Calculated properties

## the gas-phase dissociative electron attachment e⁻ + TeH(iPr) → TeH + iPr⁻
PBE0-D3(BJ)//ωB97X-D3(BJ) results
remark: not checked against measurements
thermochemical threshold at 0 K: 2.40 eV

## MoHO2Cl* + H* → MoO2Cl* + H2* step on the (110) surface of Mo
rev-vdW-DF2 results
remark: this method puts whole depositions too far uphill
energy of reaction with all species adsorbed separately: 0.79 eV

## rutile-structured TiO2 with Ti-site Ge substitution (1 in 8 f.u.), coherent (101) epitaxy on IrO2, no misfit relaxation, film symmetry P-1
r2SCAN+rVV10 results
remark: not checked against measurements
VBM O fraction: 0.98
fraction of Ti character at the bottom of the conduction band: 0.91
fraction of O character at the bottom of the conduction band: 0.06

## [Mn(NH2OH)2(H2O)4]²⁺ complex in water, octahedral, sextet, ligand bound by 1 O on N and 1 amine N, protonated at O on N and amine N; ligand, in any protonation state: hydroxylamine
ωB97M-V/SMD//B3LYP-D4 with no outer waters results
HOMO energy level (E_HOMO): -9.154 eV
LUMO energy level (E_LUMO, potentially a diffuse state): 0.377 eV
ΔE_solv (continuum model): -886.5 kJ mol⁻¹
electric dipole moment μ (centre-of-mass origin): 11.65 D

## H-passivated Si(111) (one H per top Si atom) in which 2.6 H/nm² have been swapped for Br, removal of one surface atom as SiBr2(g), 1.15 nm² surface cell
rev-vdW-DF2//r2SCAN+rVV10 results
remark: not checked against measurements; an upper bound
lowest removal energy found among the sites, with any ligands supplied by the surface: 6.20 eV

## wurtzite AlN in P63mc, O on N's site next to interstitial H, charge +1, spin 1/2, about Cs symmetry, nucleus: Al with 4 N at 1.88 to 1.90 Å, 3.96 Å from the atom with the most spin, mean of 2 alike
HSE06 results
remark: this charge is never the stable one; the isotropic part lacks core polarization
a_iso(²⁷Al): 27.0 MHz
axial hyperfine coupling constant b of ²⁷Al with A∥ = a + 2b: 3.18 MHz

## aqueous cleavage of the Si-H bond of SiH(SiH3)2-H (a cluster model of silicon) by OH⁻ with N(CH3)4⁺, associative mechanism, 3 additional explicit waters, preformed etchant complex at 1 mol/L
r2SCAN-D4/SMD//B3LYP-D4 results
remark: this method missed its lab check; no saddle was found, so a constrained structure stands in for it
Gibbs energy at 25 °C of the second transition state, where the silicon–hydrogen bond breaks, referenced to infinitely separated reactants: 66.9 kJ mol⁻¹

## gas-phase reaction WCl5(NH2) → WCl5 + NH2
PBE0-D3(BJ) results
r(W-N), leaving ligand, reactant geometry: 1.937 Å
total WMBO to the leaving ligand: 1.14
relaxed force constant of the cleaved bond, before cleavage: 397 N/m
net charge on the dissociating ligand in the undissociated reactant from Bader analysis: -0.29 e
electronic bond dissociation energy without fragment relaxation: 332 kJ mol⁻¹

## pristine W(110), reaction MoCp2H2 → MoH(C5H5)2* + H* (MoCp2H2 = bis(cyclopentadienyl)dihydridomolybdenum) at a full inhibitor layer of butanethiol (bound by BuSH → C4H9* + S* + ½ H2; 2.7 per nm²), less one molecule per cell,, 1.48 nm² supercell
rev-vdW-DF2//r2SCAN+rVV10 results
remark: not checked against measurements; its electronic state is in doubt; the inhibitors move aside, over an unknown barrier
transition-state energy referenced to the reactants at infinite separation: -1.98 eV
activation energy from the adsorbed state: 0.50 eV
TS energy on the inhibited surface relative to that on the uninhibited surface, each at its best site: 2.49 eV

## the gas-phase ion-pair formation e⁻ + B(O)H → BO⁻ + H⁺ + e⁻
ωB97M-V//ωB97X-D3(BJ) results
remark: not checked against measurements
thermochemical threshold at 0 K: 15.64 eV

## surface-bound atomic hydrogen on niobium (110), 1.6 H/nm², most stable site
rev-vdW-DF2 results
Δz of H from the topmost clean-surface atoms (positive outward): 1.08 Å
shortest d(H–Nb): 2.03 Å
Bader charge of the hydrogen atom: -0.57 e

## gas-phase dissociative electron attachment e⁻ + SiCpF3 → SiF3⁻ + Cp
PBE0-D3(BJ)//ωB97X-D3(BJ) results
remark: not checked against measurements
thermochemical threshold at 0 K: 1.06 eV

## gas-phase reaction Sc(OtBu)3 + NH3 → Sc(NH2)(OtBu)2 + tBuOH
transition-state theory on ωB97M(2)//PBE0-D3(BJ) results
remark: not checked against measurements; the saddle lies below the separated products; the reactants first form a complex; the barrier from the reactants' complex may be much higher
lg(k′/s⁻¹) at 200 °C and 100 Pa coreactant partial pressure, pseudo-first-order: -0.8
lg(k′/s⁻¹) at 300 °C and 100 Pa coreactant partial pressure, pseudo-first-order: 0.8
lg(k′/s⁻¹) at 400 °C and 100 Pa coreactant partial pressure, pseudo-first-order: 1.9

## the gas-phase reaction SiMe2(OMe)2 + NH3 → SiMe2(NH2)(OMe) + MeOH
PBE0-D3(BJ) results
remark: not checked against measurements
reaction enthalpy at 298 K: 47.0 kJ mol⁻¹
ΔS_rxn at 298 K and 1 bar: 23 J/(mol K)

## a-InGaZnO4 (low density, 5.24 g/cc), In atom (with a share of the trapped electrons; neighbours O at 2.15, 2.18, 2.31 and 2.35 Å; nearest metal Zn at 2.64 Å; 2.8 Å from the defect) at interstitial H (charge -1; as a hydroxyl; nearest metals Ga at 2.5 Å, In at 2.8 Å, Zn at 3.1 Å, Ga at 3.2 Å and Zn at 5.4 Å)
LAK ΔSCF on r2SCAN geometries results
remark: not checked against measurements; a learned potential made the glass; it may ionize in a larger cell; metals trap two of the electrons, and in HSE06 such forms are almost never as stable as charge +1; includes a lasting rearrangement of the glass; without the cell's charged background, about 0.2 eV higher per unit of positive charge
In 3d core-level binding energy shift relative to the In average in the defect-free film: -0.39 eV

## Si3Ge (P-4m2) with a substitutional Sb concentration of 2.5×10²⁰/cm³ (2.08% of Ge lattice sites), long-range-ordered alloy, regularly spaced neutral dopants, constrained to the pristine r2SCAN cell, no SO coupling
LAK on r2SCAN geometries results
remark: the same calculation in HSE06 missed its lab check; the sampled k-points may miss some valleys
m*_opt (undoped host + jellium, same electron concentration): 0.450 m0
unscreened plasma energy Ep of the undoped host with an equal conduction-electron density on a uniform positive background: 0.877 eV

## Os (osmium) in P63/mmc, #194, vacancy-mediated copper diffusion, substituting for Os, as a complex with a vacant Os site
RPBE on r2SCAN geometries results
remark: the same calculation in r2SCAN missed its lab check on differences between solutes
diffusion activation energy at the equilibrium vacancy concentration: 5.47 eV
activation energy of diffusion at a fixed vacancy concentration: 2.39 eV

## free-standing Hf0.5Zr0.5O2 slab (parent phase: polar orthorhombic Pca21, orientation: (011), cation layers: 8), polar axis [001], Hf planes alternating with Zr planes, NH-for-O substitution at a coverage of 3 per 37 Å² on each surface
one-shot HSE06 on r2SCAN+rVV10 orbitals and geometries results
remark: not checked against measurements
energy of the uncleaved crystal above the bulk monoclinic phase (space group P21/c): 66.1 meV per cation

## amorphous Si3N4 with surface densities of 4.3 NH2 and 4.3 NH per nm², Mo(CO)6 adsorbed on a full inhibitor layer of HCOOH (bound by HCOOH + NH2* → CHO2* + NH3; 4.3 per nm²), less one molecule per cell,, 1.16 nm² supercell
rev-vdW-DF2//r2SCAN+rVV10 results
remark: not checked against measurements; one patch of a glass that a learned potential made; the slab has a lower form
molecular adsorption energy (negative if bound): -0.54 eV

## the gas-phase reaction TaCl(NH2)4 → TaCl(NH2)3 + NH2
a collision-limit estimate on ωB97M(2)//PBE0-D3(BJ) results
remark: not checked against measurements
upper limit of log10 k∞ (k∞ in s⁻¹) at 200 °C: -21.6
upper limit of log10 k∞ (k∞ in s⁻¹) at 300 °C: -14.5
upper limit of log10 k∞ (k∞ in s⁻¹) at 400 °C: -9.5

## F-substituted R3m InGaZnO4 (O-site fraction 1.56%, dopant density 7.7×10²⁰ cm⁻³), crystal with Ga and Zn in separate layers, periodic array of neutral dopants, site beside 1 Ga and 3 Zn, at the undoped r2SCAN lattice, site symmetry 3m, no spin-orbit coupling
r²SCAN results
remark: not checked against measurements; another form is close in energy, and other methods may prefer it
free-electron-to-donor ratio n/ND: 1

## the reaction W(CH3)2* → W(CH2)(CH3)* + H* on Si-terminated tetragonal WSi2(112)
r2SCAN+rVV10//rev-vdW-DF2 results
remark: the same calculation in rev-vdW-DF2 missed its lab check; the barrier may be too low, as DFT didn't follow the whole path
energy barrier for the surface reaction from the adsorbed initial state: 0.73 eV

## O-adsorbed Al(100) (θ = 25.1 O/nm², initially adsorbate-free surface), 1.27 nm² surface cell
r2SCAN+rVV10 results
remark: a rebuilt layer, which a real surface needn't reach
no. of broken back bonds (whole cell): 68

## the gas-phase reaction Ta(NEt)(NH2)3 → Ta(NEt)(NH2)2 + NH2
a collision-limit estimate on ωB97M(2)//PBE0-D3(BJ) results
remark: not checked against measurements
upper limit of log10 k∞ (k∞ in s⁻¹) at 200 °C: -29.2
upper limit of log10 k∞ (k∞ in s⁻¹) at 300 °C: -21.0
upper limit of log10 k∞ (k∞ in s⁻¹) at 400 °C: -15.3

## Pca2_1 Hf0.5Zr0.5O2:Ge with 6.25% Ge on the cation sublattice and 3.12% uncompensated O vacancies on the O sublattice, no applied stress, random alloy modelled by one Hf15Zr15Ge2O62 SQS, single-domain, axis convention: 1 the longest axis, 3 parallel to P on the fluorite-referenced branch
r²SCAN results
remark: not checked against measurements; functionals disagree widely
piezoelectric strain coefficient d33: -2.5 pm/V
effective piezoelectric coefficient d33,f of a clamped film along c: -4.48 pm/V

## H at an interstitial site in amorphous In-Ga-Zn oxide (In:Ga:Zn = 1:1:4 at. ratio), number of atoms: 156, sample index: 1
HISS + transition-state theory with r2SCAN prefactors results
remark: a learned potential made the glass; the activation energy is too high, to judge by measurements; the highest saddle's energy is only estimated
effective activation energy of defect diffusion, charge state +1, 100 to 400 °C: 1.27 eV
log10 of the pre-exponential factor of the diffusion coefficient in cm²/s, q = +1, from 100 to 400 °C: -0.5

## silicon-doped ZrO2, antipolar orthorhombic phase (Pbca), dopant concentration 6.25% of cation sites, in-plane lattice fixed to the polar phase's (001) plane at -2% biaxial strain, most stable orientation of this phase, one Zr30Si2O64 special quasirandom structure
r2SCAN+rVV10 results
effective coordination number of Si: 4.7
mean bond length at Si sites: 1.757 Å
effective coordination number of Zr: 6.7
mean bond length at Zr sites: 2.138 Å
effective coordination number of O: 3.2
mean bond length at O sites: 2.091 Å

## individual H atom on the (100) surface of Ni
transition-state theory on RPBE results
remark: the same calculation in r2SCAN+rVV10 missed its lab check on barriers; only a scale, as the barrier is under 3 kT
hopping rate per path in the easiest direction at 25 °C: 9.4e+10 s⁻¹
hopping rate per path in the easiest direction at 100 °C: 2.3e+11 s⁻¹
hopping rate per path in the easiest direction at 250 °C: 6e+11 s⁻¹
hopping rate per path in the easiest direction at 400 °C: 9.9e+11 s⁻¹

## clean AlAs(110), reaction Ga (adatom) + Al (top layer) → Ga (top layer) + Al (adatom) (an adatom's exchange into the top layer), 1.36 nm² cell
HSE06-D3(BJ)//r2SCAN+rVV10 results
remark: not checked against measurements
ΔE‡: 1.48 eV
ΔE‡_rev: 0.86 eV

## Ru (ruthenium metal) in P63/mmc, #194, randomly placed Si atoms on Ru sites, defect-to-lattice-site ratio 3.1:100, frozen ions, orientationally averaged
LDA + Kubo-Greenwood on PBEsol geometries results
remark: not checked against measurements
ρ0: 22.5 micro-ohm cm
residual resistivity per unit defect concentration: 7.2 μΩ cm per % of sites

## bare m-ZrO2(-111) with adsorbed SiH2Cl2, molecular adsorption, coverage 0.75 nm⁻²
HSE06-D3//r2SCAN+rVV10 results
remark: not checked against measurements; at best metastable, as a reacted form is lower in r2SCAN+rVV10
adsorption energy (negative if bound): -1.76 eV

## isolated V⁰–Ga⁰ atom pair, classical trajectories on the repulsive branch of the lowest potential curve found, V impinging on stationary Ga, laboratory impact energy
scalar-relativistic r2SCAN results
remark: not checked against measurements
Sn(E = 173 eV): 302 eV Å²
Sn(E = 519 eV): 544 eV Å²
Sn(E = 1731 eV): 923 eV Å²
Sn(E = 5192 eV): 1430 eV Å²